Within r2SCAN+rVV10, Rb3GeS3 in C2/m is found to have a static permittivity of 7.